First-principles data

Ag4 Sb1 Te1 (P4/mmm, tetragonal) by r2SCAN meta-GGA → reflectance at 450 nm 40 %, reflectance at 550 nm 36 %, reflectance at 633 nm 38 %, reflectance at 650 nm 38 %
F2 Pd1 (P2_1/c, monoclinic) by r2SCAN+rVV10 shifted to the HSE06 gap → refractive index (589 nm, nearly ⊥ bc plane) 2.01, index of refraction for b-polarized light (589 nm) 2.18, refractive index n for 589 nm light polarised at 9° to the c axis 2.35
Ge1 Pt8 Si2 (C2/m, monoclinic) by r2SCAN meta-GGA → bulk modulus B 208 GPa
CsHSO4 (P21/c) by r2SCAN meta-GGA → mean atoms-in-molecules (AIM) basin volume for Cs 36.0 Å^3, mean atoms-in-molecules (AIM) basin volume for H 1.4 Å^3, mean atoms-in-molecules (AIM) basin volume for S 3.8 Å^3, mean atoms-in-molecules (AIM) basin volume for O 18.1 Å^3
BaSrPd (Imma) by r2SCAN meta-GGA → reflectance at 450 nm 36 %, reflectance at 550 nm 49 %, reflectance at 633 nm 52 %, reflectance at 650 nm 54 %
Au1 Cl2 Rb3 (I4/mmm, tetragonal) by r2SCAN+rVV10 → formation energy from the elements -1.56 eV per atom
As2 Ba1 Cu2 O8 (P2_1/c, monoclinic) by r2SCAN meta-GGA → elastic tensor component C11 114 GPa, elastic tensor component C12 62.3 GPa, elastic tensor component C13 54.3 GPa, elastic tensor component C22 65.2 GPa, elastic tensor component C23 33.5 GPa, elastic tensor component C33 116 GPa
Ag1 Cl6 Li2 Rh1 (R3, rhombohedral) by r2SCAN shifted to the HSE06 gap → E_onset (direct absorption, α = 1/μm) 3.01 eV, calculated onset–gap separation (E_onset − E_gap) 0.05 eV, E_onset (direct absorption, α = 10/μm) 3.28 eV, α_direct at λ = 589 nm 0.00 per μm, theoretical maximum power conversion efficiency of a 0.5 μm thick solar cell from direct absorption 4.4 %